DFT results

amorphous SiO2 with 4.1 OH per nm², etch step (*O)SiF3 + HCOOH(g) → *OH + SiF3(OCHO)(g) (HCOOH breaking the last Si-O back bond; once the site has reacted with 2 HF), at the Si that starts bonded to F at 1.56, F at 1.57, F at 1.57 and O at 1.60 Å, whose 1.60 Å bond breaks, 1.45 nm² cell | rev-vdW-DF2//r²SCAN+rVV10 (remark: r2SCAN+rVV10 missed its lab check on barriers; a higher saddle may lie on the way; one patch of a glass that a learned potential made; one site of one small amorphous model; the saddle covers only a later part of the step; the saddle covers only part of the step; the surface is metastable, as it has a lower form) | reverse barrier (from the adsorbed products): 0.11 eV